DFT results

PBE gives CdMg3S4 (P3m1) a calculated band-gap energy of 2.24 eV.

PBE predicts that ordered Sc2FeIn0.5Al0.5 (Pmmm) (+1.2% biaxial strain in the (010) plane) has a calculated band-gap energy of 0.00 eV.